PBE+D4 run on (0 0 1) orthorhombic CsAgCl2 surface, 8.7 Å thick film (remark: doubtful: it includes the strain energy of another functional's geometry) finished: E_surf = 0.22 J m⁻²
r²SCAN+D4 run on (1 0 0) Cd2HgTe3 surface (space group I-4m2), 4.7 Å thick film (remark: doubtful: it includes the strain energy of another functional's geometry) finished: E_surf = 0.26 J m⁻²
PBEsol run on (11-20) ordered TiSi0.5Ge0.5 surface (space group P-6m2), 7.0 Å thick film finished: E_surf = 1.71 J m⁻²
SevenNet-0 (machine-learned potential) run on (0 1 0) TiVO4 surface (space group Cmmm), 6.5 Å thick film finished: E_surf = 0.32 J m⁻²
MACE-MPA-0 (machine-learned potential) run on (1 0 1) Mg2Ni surface (space group I4/mcm), 9.9 Å thick film finished: E_surf = 0.99 J m⁻²
PBE run on (11-20) TiTaSi2 surface (space group P-6m2), 4.4 Å thick film (remark: doubtful: it includes the strain energy of another functional's geometry) finished: E_surf = 1.97 J m⁻²
MS2 run on (1 0 0) LaTe2 surface (space group Pma2), 6.8 Å thick film (remark: doubtful: it includes the strain energy of another functional's geometry) finished: E_surf = 0.80 J m⁻²
PBEsol run on (1 0 1) rutile-type SiO2 surface, 6.8 Å thick film finished: E_surf = 2.11 J m⁻²; vs experimental value: SiO2 (phase not stated): mean surface energy 0.307 J/m² (silica)